Calculated properties

crystal & space group & system & method & remark & surface energy [J/m²] \\
\hline
trigonal CsK$_{8}$Br & P3m1 & (10$\bar{1}$2) surface plane & r2SCAN+rVV10 & - & 0.15 \\
rhombohedral LuZrBi$_{2}$ & R$\bar{3}$m & (10$\bar{1}$4) surface plane & DFT (r2SCAN) & - & 0.51 \\
orthorhombic Sn$_{16}$O$_{31}$ & Fmm2 & (100) surface plane & DFT (r2SCAN) & - & 1.30 \\
cubic TaRu$_{3}$C & Pm$\bar{3}$m & (111) surface plane & DFT (r2SCAN) & - & 1.99 \\
rhombohedral MgGe$_{4}$Te$_{5}$ & R$\bar{3}$m & (10$\bar{1}$4) surface plane & r2SCAN+rVV10 & - & 0.42 \\
cubic InSb$_{3}$O$_{6}$ & Ia$\bar{3}$ & (201) surface plane & r2SCAN+rVV10 & perhaps lowered by a distortion & 0.14 \\
Ga3GeSbAs2 & Imm2 & (010) surface & r2SCAN+rVV10 & - & 0.77 \\
tetragonal MgSb$_{2}$ & I4$_{1}$22 & (310) surface plane & r2SCAN+rVV10 & perhaps lowered by a distortion & 0.61 \\
tetragonal zirconium disilicide & P4$_{2}$/nmc & (103) surface plane & DFT (r2SCAN) & - & 1.71 \\
hexagonal TiCoB & P$\bar{6}$2m & (10$\bar{1}$1) surface plane, no spin & DFT (r2SCAN) & - & 3.35 \\
rhombohedral ordered MgSe$_{0.5}$S$_{0.5}$ & R3m & (11$\bar{2}$0) surface plane & DFT (r2SCAN) & - & 0.58 \\
hexagonal TiNbB$_{4}$ & P6/mmm & (11$\bar{2}$4) surface plane & DFT-PBEsol & - & 3.01 \\